Formula; Case; Theory; Remark; DOS near E_F (about ±0.2 eV) [states/eV per atom]
InSnBi; thin (100)-oriented layer, about 9 Å thick; r2SCAN; doubtful; 0.473